Computed values

DFT-PBEsol predicts that YScV2O8 [I-4] (+1.5% biaxial strain in the (001) plane) (remark: without LO-TO splitting) has a highest zone-center phonon of 814 cm⁻¹.

PET-OMat-S (machine-learned potential) predicts that K2ZnCl4 [I4/mmm] (on the lattice of Rb2ZnCl4) (remark: without LO-TO splitting) has a highest zone-center phonon of 195 cm⁻¹.

DFT-r2SCAN predicts that La2TaNb3Au4 [C222] (remark: without LO-TO splitting) has a highest zone-center phonon of 187 cm⁻¹.

DFT-r2SCAN gives monoclinic YInCu2Te4 [P2/m] (remark: without LO-TO splitting) a highest zone-center phonon of 178 cm⁻¹.

SevenNet-0 (machine-learned potential) gives GaPOS3 [P1] (remark: without LO-TO splitting) a highest zone-center phonon of 875 cm⁻¹.

DFT-PBEsol gives InAlP2 [P3m1] (-1.5% biaxial strain in the (0001) plane) (remark: without LO-TO splitting) a highest zone-center phonon of 417 cm⁻¹.

DFT-PBEsol gives triclinic GaB4As3PSb [P1] (remark: without LO-TO splitting) a highest zone-center phonon of 698 cm⁻¹.

rVV10 gives CoC2N2S2 [C2/m] (at 2 GPa) (remark: doubtful; without LO-TO splitting) a highest zone-center phonon of 2120 cm⁻¹.